compound, system, method, remark, NQCC C_Q for Ga-71 [MHz]
amorphous Ga-Zn oxide (Ga:Zn = 5:1), "Ga atom (bonded to 4 O at 1.85 to 1.89 Å), defect-free, quenched sample 6", LAK on r²SCAN geometries, "such values missed their lab check; a learned potential made the glass; the sign means little, as η is near 1", 15.5